Simulation summary

formula  symmetry  system  functional  remark  result
NbFeNiGa(1 0 0)  I-4m2, no. 119  d_slab = 5.8 Å  PBEsol  -  surface formation energy 2.50 J m-2
Ti₃Se₂  I4/mmm, no. 139  -  HSE06+D3(BJ)  -  average DOS within approximately ±0.2 eV of the Fermi level 0.295 states/eV per atom
SrAl  -  (10-10)-cut slab, roughly 12 angstroms thick  HSE06  -  calculated VBM–CBM gap 0.00 eV
YNiCuSi₂  I-4m2, no. 119  neutral Cu on the Ni site (Cu_{Ni}), 25-atom supercell  r2SCAN+rVV10  -  average DOS within approximately ±0.4 eV of the Fermi level 0.342 states/eV per atom
Ag2Cu2TiS4  I-42m  P substituting for S, 1 in 16  r2SCAN+D3(BJ)-ATM  -  calculated largest energy gap near the Fermi level 1.393 eV; calculated energy of the lowest unoccupied state relative to the highest occupied state 0.000 eV
MnCo₄Ge₆(0 0 1)  I-42m, no. 121  d_slab = 8.5 Å  PBEsol  -  average nearest-neighbor distance 2.326 angstrom; vertical distance between the film's topmost and bottommost nuclei 8.094 angstrom; shortest nearest-neighbor distance 2.240 angstrom
MgHgZn₂Te₄  P3m1, no. 156  neutral Te vacancy (V_{Te}) (next to 3 Hg and 1 Zn), 32-atom supercell, referenced to the pure elements  LDA  doubtful: it includes the strain energy of another functional's geometry  E_f 2.48 eV
HgZn4S3Se2  Imm2  (100) surface, 7.9 Å film  TASK  -  calculated minimum direct band gap 2.476 eV
PbMn2Br6  C2/m  -  optB86b-vdW+U  -  total magnetic moment per atom 1.11 μ_B/atom
Sc₃Ti₅N₈  R-3m, no. 166  neutral N vacancy (V_{N}) (next to 3 Sc and 3 Ti), 32-atom supercell, referenced to the pure elements  SOGGA11  doubtful: it includes the strain energy of another functional's geometry  E_f 3.19 eV
Nb₆Mo₅Mn(0 0 1)  Immm, no. 71  d_slab = 13.4 Å  HISS  -  average DOS within approximately ±0.2 eV of the Fermi level 0.677 states/eV per atom
GeS  P63mc  sheet, 2 layers  rev-vdW-DF2  -  cleaving energy 0.42 J m-2
Rh₃Co₇(1 1 0)  Amm2, no. 38  d_slab = 7.8 Å  GAM  doubtful: it includes the strain energy of another functional's geometry  surface formation energy 2.32 J m-2
Ni₂AgCuIn₈  P422, no. 89  -  PBEsol  without LO-TO splitting  top zone-centre optical mode 200 cm^-1
HgZn₄Se₂Te₃  Cm, no. 8  neutral Se vacancy (V_{Se}) (next to 1 Hg and 3 Zn), 30-atom supercell  r2SCAN  doubtful: a reported test of magnetic order or of stability may not show what is said of it  mean outward displacement of first-shell atoms from the defect site 0.004 angstrom; maximum host-atom displacement 1.927 angstrom
Ca₂IrRh₃  R-3m, no. 166  Mn substituting for Ir (Mn_{Ir}), 1 out of 4  PBEsol  -  average DOS within approximately ±0.4 eV of the Fermi level 0.955 states/eV per atom; spin polarisation near the Fermi level 0.52 %; net spin magnetic moment per cell 4.607 μB; maximum spin magnetic moment on a single atom 3.362 μB
Li2PbGeCl6  R3  -  PBEsol  -  electron effective mass 1.16 m_0
LuZnSn₂(1 0 0)  P4/nmm, no. 129  d_slab = 4.3 Å  PBEsol  -  surface formation energy 0.86 J m-2
MgCdZn3Te5  Cm  (010) surface, 8.8 Å film  PBEsol  -  electron affinity (EA) 3.49 eV
Rb₂NaMnO₄  P2₁/m, no. 11  N substituting for O (N_{O}) (site 1 of 3), 1 out of 16  r2SCAN+rVV10  -  net spin magnetic moment per cell 7 μB; maximum spin magnetic moment on a single atom 1.544 μB
Zn₈Se₄TeS₃  R3m, no. 160  -  r2SCAN  -  enthalpy of formation -0.83 eV atom⁻¹
HfMoSb  I4/mmm, no. 139  Re substituting for Mo (Re_{Mo}), with 25% rhenium  TPSS  -  average DOS within approximately ±0.4 eV of the Fermi level 0.465 states/eV per atom
Sc₆RhAs₂(10-10)  P-62m, no. 189  d_slab = 12.7 Å  PBEsol  -  average DOS within approximately ±0.2 eV of the Fermi level 1.188 states/eV per atom
Fr₅BrClI₃  Cm, no. 8  -  PET-MAD-S 1.6 (machine-learned potential)  -  bulk elastic modulus 9 GPa